Simulation summary

Mo(110)-supported In2 cluster, most stable cluster geometry obtained, surface reaction not included; DFT-PBEsol (remark: the same calculation in r2SCAN+rVV10 missed its lab check); energy gain per atom on clustering of isolated adatoms (positive if clustering is favorable): 0.12 eV; detachment energy of one atom to an isolated adatom: 0.25 eV; average binding energy per atom of the supported cluster, free-atom reference (positive = bound): 3.47 eV
Cu(111) (clean surface), reaction Hf(NMe2)4 → C8H23HfN4* + H* (by C-H scission; Hf(NMe2)4 = tetrakis(dimethylamido)hafnium) at a full inhibitor layer of methanethiol (bound by MeSH → CH3S* + ½ H2; 6.1 per nm²), less one molecule per cell,, supercell area 1.48 nm², p_gas = 10 Pa; transition-state theory on r2SCAN+rVV10 (remark: not checked against measurements; the inhibitors move aside, over an unknown barrier; with estimated vibrations); Arrhenius parameter Ea for the rate constant from the adsorbed state at 250 °C: 0.85 eV; log10 of the forward prefactor in s⁻¹ at 250 °C, with the adsorbed state as the initial state: 13.1; log10 of the first-order rate constant for reaction of the adsorbed species, in s⁻¹, at 250 °C: 4.9; log10 of the probability of reaction per gas-surface collision at 250 °C: -10.9
the gas-phase reaction SiH(CH3)3 → Si(CH3)3 + H; a collision-limit estimate on r2SCAN-D4//PBE0-D3(BJ) with Lindemann falloff (remark: not checked against measurements); log10(k_max / s⁻¹) at 300 °C in 100 Pa N₂, with k_max an upper bound on the rate constant: -17.3
low-density a-InGaZnO₄ model with ρ = 5.53 g·cm⁻³, O atom (bonded to 2 In and 1 Ga at 1.87 to 2.17 Å), pristine structure from quench run 4; r2SCAN with semicore states (remark: such values missed their lab check; a learned potential made the glass); C_Q(¹⁷O): 3.21 MHz
hydroxylated (-111) surface of monoclinic HfO₂ with 2.3 terminal and 2.3 bridging OH groups per nm², Hf atom (in Br2Hf; bonded to 2 Br, and to 3 O of the surface) of the adsorbed product of the step O-H* + O-HfBr3* → (O)2HfBr2* + HBr (earlier: HfBr4 binds at O-H and loses Br as HBr), at a coverage of 0.76/nm²; HSE06 ΔSCF on r2SCAN+rVV10 geometries (remark: its lab check passed, but had no case like this; the product may have lower forms; less sure for a transition metal in a compound); Hf 4f7/2 CLS relative to the substrate component: -0.08 eV
SiH(NMe2)3 adsorbed on bare Ru(0001), coverage 0.99 per nm², intact; rev-vdW-DF2 (remark: the same calculation in r2SCAN+rVV10 missed its lab check; at best metastable, as a reacted form is lower in r2SCAN+rVV10); adsorption energy, defined as E(adsorbate/surface) − E(surface) − E(free adsorbate): -1.70 eV
bixbyite In2O3 in Ia-3, vacancy of In next to a vacancy of O, charge 0, spin 1/2, on the In site with 6 O at a mean 2.19 Å, about C1 symmetry, nucleus: O with 3 In at 2.11 to 2.13 Å, 2.99 Å from the atom with the most spin; DFT-HSE06 (remark: this charge is never the stable one); oxygen-17 hyperfine interaction tensor eigenvalue closest to zero: -0.11 MHz; ¹⁷O HFC principal value Aii (second largest in magnitude): -0.53 MHz; ¹⁷O principal hyperfine coupling constant (largest in magnitude): -14.4 MHz; core-polarization contribution to the ¹⁷O isotropic hyperfine coupling constant: 3.68 MHz
Ti-substituted Hf₀.₅Zr₀.₅O₂ with the tetragonal P42/nmc structure and an Ti cation fraction of 6.25%, -2% biaxial strain relative to the polar phase's (111) plane, lowest-energy orientation for this phase, one Hf₁₅Zr₁₅Ti₂O₆₄ SQS cell; DFT (LDA) (remark: the same calculation in r2SCAN+rVV10 missed its lab check; the tetragonal cell is distorted, and is tetragonal only on average); mean strain-clamped static permittivity, electronic plus ionic: 27.1; zero-frequency out-of-plane permittivity, strain-clamped, with the fourfold axis roughly 55° from the film normal: 26.4; lowest principal static dielectric constant at constant strain: 18.9; middle eigenvalue of the static dielectric tensor at fixed strain: 27.8; maximum principal value of the clamped static dielectric tensor (constant strain): 34.5